Calculated properties

crystal	case	functional	remark	result
In₂O₃:Sn (Ia-3, 6.25% of In sites, [Sn] = 1.9×10²¹ cm⁻³)	periodically repeated neutral dopants, site with 6 O neighbors and point symmetry -3, r2SCAN lattice constants of the pristine host, no SOC	r²SCAN	not checked against measurements; another form is close in energy, and other methods may prefer it	penetration of the Fermi level into the conduction band of the impurity-free host with as many electrons in a uniform positive background 1.702 eV
In-site-doped InGaZnO₄ (R3m, Ta/(Ta + In) = 6.25 at.%, N_Ta = 7.7×10²⁰ cm⁻³)	gallium and zinc occupying different crystal layers, neutral dopant superlattice, r2SCAN cell parameters of the undoped host, SOC excluded	TASK on r2SCAN geometries	not checked against measurements; the Fermi level is uncertain	EF − E_CBM 1.274 eV
As-doped Si (Fd-3m, 3.12 at.% substitutional As, 1.5×10²¹ cm⁻³)	regularly spaced neutral dopants, constrained to the pristine r2SCAN cell, no SO coupling	r²SCAN	not checked against measurements	EF − E_CBM 0.346 eV
ZnO (P63mc) with Sb on 1.39% of the Zn sites (5.9×10²⁰ cm⁻³)	periodic array of neutral dopants, at the undoped r2SCAN lattice, site symmetry 3m, no spin-orbit coupling	r²SCAN	not checked against measurements; another form is close in energy, and other methods may prefer it	Fermi level relative to the conduction band minimum in the rigid-band model of the undoped host with the same number of electrons 0.869 eV; DOS at the Fermi level in the rigid-band approximation (undoped host, same electron density) 1.4e+21 per eV per cm³
As-doped Ge (Fd-3m, 8.1×10²⁰ cm⁻³, 1.85 at.% substitutional As)	periodically doped with neutral impurities, r2SCAN cell parameters from before doping, excluding SOC, CB edge read at the L point	LAK on r2SCAN geometries	not checked against measurements; the sampled k-points may miss some valleys	penetration of the Fermi level into the conduction band of the impurity-free host with as many electrons in a uniform positive background 0.397 eV
Sn-doped GaAs (F-43m, 6.9×10²⁰ cm⁻³, 3.12% of Ga sites substituted)	regularly spaced neutral dopants, constrained to the pristine r2SCAN cell, no SO coupling	TASK on r2SCAN geometries	not checked against measurements	Fermi level relative to the conduction band minimum in the rigid-band model of the undoped host with the same number of electrons 0.656 eV; DOS at the Fermi level in the rigid-band approximation (undoped host, same electron density) 3.4e+21 per eV per cm³
β-phase Ga₂O₃ (C2/m) at a doping level of 1.6×10²¹ cm⁻³ (Cl substituting for 2.78% of the O atoms)	dopants: neutral and periodic, site neighbors: 3 Ga (1 tetrahedral), lattice: undoped r2SCAN, site symmetry: m, SOC: off	LAK on r2SCAN geometries	not checked against measurements	EF − E_CBM 1.332 eV
Si3Ge (P-4m2) with As on 4.17% of the Si sites (1.5×10²¹ cm⁻³)	ordered alloy, periodic array of neutral dopants, site beside 2 Si and 2 Ge, at the undoped r2SCAN lattice, site symmetry mm2, no spin-orbit coupling	TASK on r2SCAN geometries	not checked against measurements; another form is close in energy, and other methods may prefer it; the sampled k-points may miss some valleys	penetration of the Fermi level into the conduction band of the impurity-free host with as many electrons in a uniform positive background 0.622 eV
3C-SiC crystal (F-43m) with 1.5×10²¹ bismuth atoms per cubic centimeter incorporated on 3.12% of its silicon sites	regularly spaced neutral dopants, constrained to the pristine r2SCAN cell, no SO coupling	r²SCAN	not checked against measurements	Fermi level relative to the conduction band minimum in the rigid-band model of the undoped host with the same number of electrons 0.643 eV; DOS at the Fermi level in the rigid-band approximation (undoped host, same electron density) 4e+21 per eV per cm³
ZnO (P63mc) with Ti on 2.78% of the Zn sites (1.2×10²¹ cm⁻³)	periodic array of neutral dopants, at the undoped r2SCAN lattice, no spin-orbit coupling	LAK on r2SCAN geometries	not checked against measurements	EF − E_CBM 1.571 eV
InGaZnO₄:Ge (R3m, 11.1% substitution on the Ga site, [Ge] = 1.4×10²¹ cm⁻³)	gallium and zinc occupying different crystal layers, neutral dopant superlattice, r2SCAN cell parameters of the undoped host, SOC excluded	r²SCAN	not checked against measurements	EF − E_CBM 1.341 eV
3C-SiC crystal (F-43m) with 1.8×10²¹ antimony atoms per cubic centimeter incorporated on 3.7% of its carbon sites	regularly spaced neutral dopants, constrained to the pristine r2SCAN cell, no SO coupling	HSE06 on r2SCAN geometries	not checked against measurements	EF − E_CBM 0.676 eV